DFT results

[r2SCAN+rVV10] trigonal Nb2Se3S (P3m1): cell volume per atom = 21.6 A^3/atom